DFT results

PBEsol ΔSCF on r²SCAN+rVV10 geometries gives a Ga atom (in CH4GaO; bonded to C and O, and to 2 O of the surface) of the adsorbed product of the step O-GaMe2* + H2O → O-GaMe(OH)* + CH4 (earlier: GaMe3 binds at O-H and loses Me as CH4) on amorphous InGaZnO4 surface at a coverage of 6.9 OH per nm² (θ = 0.86 nm⁻²) (remark: not checked against measurements; one small patch, and a learned potential made the glass; the surface is metastable, as it has a lower form; the product may have lower forms) a ΔE_B(Ga 2p3/2) with Ga bonded to 3 C in gas-phase GaMe3 as zero of -0.80 eV.